First-principles data

first-order quasi-harmonic phonons in HSE06 (with r2SCAN's k-mesh correction) predicts that Th3P4-type Nd3Te4 has a proportion of the positive thermal expansion contribution cancelled by negative-Grüneisen phonons at room temperature in HSE06 of 0.00 %.